{"compound": "EuPu2H8", "space_group": "Immm", "method": "r²SCAN", "magnetic moment [μB per atom]": 1.55}
{"compound": "MnNiRh6", "space_group": "P4/mmm", "method": "r²SCAN", "magnetic moment [μB per atom]": 0.00}
{"compound": "TiCoPtAl", "space_group": "F-43m", "method": "r²SCAN", "magnetic moment [μB per atom]": 0.50}
{"compound": "CsK2Fe3(P2O7)2Cl", "space_group": "P-1", "method": "r2SCAN+U", "magnetic moment [μB per atom]": 0.00}
{"compound": "Ta3FeAl2C", "space_group": "Fd-3m", "method": "r²SCAN", "magnetic moment [μB per atom]": 0.00}
{"compound": "Co5Ir", "space_group": "C2/m", "method": "r²SCAN", "magnetic moment [μB per atom]": 1.79}
{"compound": "Ba3Ir2NbO9", "space_group": "P63/mmc", "method": "r²SCAN", "magnetic moment [μB per atom]": 0.00}
{"compound": "V3Fe2", "space_group": "P4/mmm", "method": "r²SCAN", "magnetic moment [μB per atom]": 0.27}
{"compound": "PbCuF6", "space_group": "P-1", "method": "r²SCAN", "magnetic moment [μB per atom]": 0.12}
{"compound": "Y2MnSe4", "space_group": "Fd-3m", "method": "r2SCAN+rVV10", "magnetic moment [μB per atom]": 0.00}
{"compound": "RbNpNbO6", "space_group": "Imma", "method": "r²SCAN", "magnetic moment [μB per atom]": 0.00}
{"compound": "Y2MnRh3Ge4", "space_group": "P-4m2", "method": "r²SCAN", "magnetic moment [μB per atom]": 0.00}
{"compound": "YMgTiS4", "space_group": "Imma", "method": "r²SCAN", "magnetic moment [μB per atom]": 0.00}
{"compound": "SrCaF5", "space_group": "P4/mmm", "method": "r²SCAN", "magnetic moment [μB per atom]": 0.14}
{"compound": "K2UNp2Se6", "space_group": "C2/m", "method": "r2SCAN+rVV10", "magnetic moment [μB per atom]": 0.00}
{"compound": "FrYbCdTe3", "space_group": "Cmcm", "method": "r2SCAN+rVV10", "magnetic moment [μB per atom]": 0.00}
{"compound": "Fr2MnV2O6Br2", "space_group": "Cmm2", "method": "r2SCAN+U", "magnetic moment [μB per atom]": 0.00}
{"compound": "C17H14CoN2O4", "space_group": "P-1", "method": "r2SCAN+rVV10", "magnetic moment [μB per atom]": 0.08}
{"compound": "Sc3NbMn8", "space_group": "P1", "method": "r²SCAN", "magnetic moment [μB per atom]": 0.00}
{"compound": "Ba2LaFeO5", "space_group": "P21/c", "method": "r2SCAN+U", "magnetic moment [μB per atom]": 0.00}
{"compound": "Fe2Co2Pt3", "space_group": "Cmmm", "method": "r²SCAN", "magnetic moment [μB per atom]": 1.63}
{"compound": "VCr2Pd8", "space_group": "C2/m", "method": "r²SCAN", "magnetic moment [μB per atom]": 0.00}
{"compound": "ZnMnO3", "space_group": "R-3", "method": "r2SCAN+U", "magnetic moment [μB per atom]": 0.60}
{"compound": "HfZrCoNi", "space_group": "F-43m", "method": "r²SCAN", "magnetic moment [μB per atom]": 0.07}